First-principles data

Within HSE, the Zr self-interstitial in La2Zr2O7 (C2/m, monoclinic) is found to have a transition level above valence band (+4/+3) of 3.21 eV, a transition level below conduction band (+4/+3) of 2.43 eV, a transition level above valence band (+3/+2) of 3.90 eV, a transition level below conduction band (+3/+2) of 1.74 eV, a transition level above valence band (+2/+1) of 4.52 eV and a transition level below conduction band (+2/+1) of 1.11 eV. Within r2SCAN+rVV10 with HSE06 band edges, Ag vacancy in Ag2HgSnTe2S2 (C2) is found to have a transition level above valence band (0/-1) of 0.12 eV and a transition level below conduction band (0/-1) of 0.53 eV. A neutral Pr-site vacancy in PrCu4Al8 (I4/mmm, tetragonal) (in the praseodymium-rich limit) was studied in r²SCAN, where its formation energy equals 2.6 eV. Within r²SCAN, a neutral O-site vacancy in clinopyroxene MgGeO3 (C2/c, monoclinic) (Wyckoff position 8f (0.12, 0.26, 0.12), in the O-rich limit) is found to have a formation energy of 3.7 eV. The (111) surface of Zn2Ge3O8 (C2/m) (ending in O over GeO) was studied in r²SCAN, where its filled surface states above valence top equals 0.14 eV and its tensile surface stress averaged over directions equals -0.3 N/m. Within r²SCAN, the dilute limit of Cu doping in Ba2ZrRuO6 (Fm-3m, cubic) (remark: it replaces Zr; with a chemical potential of -9.59 eV for the replaced atom) is found to have a heat of solution from its element of -1.40 eV. Within r²SCAN, the (101) Sc2Rh5P2 surface (P4/mmm, tetragonal) (Sc termination above P and, on the other side, P termination above 2 Rh) is found to have a mean surface energy of 2.21 J/m² and a mean tensile surface stress averaged over directions of 1.9 N/m. The (11-2) surface of CsNb(PO4)2 (C2/m) (ending in 2 O over O, from the bulk band edges) was studied in HSE, where its ionization energy equals 9.0 eV.